Computed values

NaFe2Mo3O12 in P-1 by r2SCAN+U, with HSE06's ε∞ -> frequency of the highest optical mode at the Γ point (LO–TO splitting included) 997 1/cm, maximum principal refractive index n_max 1.99
Gd3YO6 in Ia-3 by r2SCAN, with HSE06's ε∞ -> frequency of the highest optical mode at the Γ point (LO–TO splitting included) 599 1/cm